DFT results

CeNiSb2(101) surface (No. 129), 11.8 Å film
functional: DFT (PBEsol)
surface energy: 1.0 J/m2

Pd7Ag6 (R-3m), (10-11) surface, 13.3 Å film
functional: HSE12s
remark: doubtful: it includes the strain energy of another functional's geometry
surface energy: 1.0 J/m2

ScCoP(010) surface (No. 62), 3.7 Å film
functional: r2SCAN meta-GGA
surface energy: 2.0 J/m2

Sc3Zr2Co2(001) surface (No. 12), 14.9 Å film
functional: BEEF-vdW
remark: doubtful: it includes the strain energy of another functional's geometry
surface energy: 1.5 J/m2